Calculated properties

According to r²SCAN+rVV10, the band of the symmetric In-C stretch of CH3 bonded to In (one mode per cell) at the reacting site after the step O-SiMe3* + InMe3 → O-InMe2* + SiMe4 (earlier: SiMe3(NMe2) binds at O-H and loses NMe2 as HNMe2) on α-cristobalite SiO2(101) with a single-silanol density of 4.9 nm⁻² (A_cell = 1.6 nm²) (remark: such values missed their lab check in r2SCAN+rVV10; the product may have lower forms; less sure, as it couples to atoms that were held) has a harm. freq. of 485 cm⁻¹ and a vibrational wavenumber in the harmonic approximation with hydrogen exchanged for deuterium of 441 cm⁻¹.
At the rev-vdW-DF2 level, the band of the umbrella of CH3 bonded to Si (2 modes per cell) at the reacting site before the step O-H* + O-SiMe2(NMe2)* → (O)2SiMe2* + HNMe2 (earlier: SiMe2(NMe2)2 binds at O-H and loses NMe2 as HNMe2) on amorphous InGaZnO4 with a surface OH density of 6.9 nm⁻² (A_cell = 1.2 nm²) (remark: such values missed their lab check in r2SCAN+rVV10; one small patch, and a learned potential made the glass) shows a harmonic vibrational frequency (intensity-weighted average) of 1243 cm⁻¹.